Simulation summary

Co4VTa in F-43m was studied in DFT-PBEsol, where its unit cell dimension a equals 6.530 Å, its D_calc equals 11.15 g/cc, its mean NN distance equals 2.436 Å, its minimum distance from V to its nearest neighbors equals 2.706 Å and its maximum first-shell bond length around vanadium equals 2.828 Å. Within DFT-PBE, Ni6Pt3Pr2 in R-3c is found to have a unit cell dimension a of 7.844 Å and a lattice parameter c of 20.37 Å.